Calculated properties

According to r2SCAN+rVV10, HfZrSn2O6 (R3) has a formation energy of -2.73 eV atom⁻¹.